We ran HSE on a CdZnS2(100) slab in No. 31 (3.9 Å thick) and found that its calculated bandgap is 3.69 eV. When Mo3N2 in No. 167 is calculated with r2SCAN+SOC, the calculated bandgap is 0.00 eV. We ran DFT-LDA on an Y5GaAl4(110) slab in No. 123 (7.5 Å thick) and found that its calculated bandgap is 0.00 eV. We ran HISS on a thin (100)-oriented layer of Mg2ScSn3 (~9 Å slab cut parallel to {110} of the tetragonal parent structure, with Cd occupying the outermost Mg sites) and found that its calculated bandgap is 0.00 eV. We ran HSE on a TiMo2Al(110) slab in No. 216 (6.6 Å thick) and found that its calculated bandgap is 0.00 eV. When a (001) film of Ir2Rh (about 11 Å thick, with Au for the outermost Rh) is calculated with r²SCAN, the calculated bandgap is 0.00 eV. When a MgRuIn2(010) slab in No. 63 (10.5 Å thick) is calculated with SG4, the calculated bandgap is 0.00 eV. We ran HSE on InAl4P2As3 in No. 44 and found that its calculated bandgap is 1.87 eV. We ran r²SCAN on CsBiN in C2/m and found that its calculated bandgap is 0.00 eV. When a Zr2ZnAl(100) slab in No. 139 (4.3 Å thick) is calculated with HSE, the calculated bandgap is 0.00 eV. When Cd5HgTe6 in No. 5 is calculated with HSE, the calculated bandgap is 1.21 eV. We ran HSE on a Heusler MnRh2Al(110) slab (6.3 Å thick) and found that its calculated bandgap is 0.00 eV.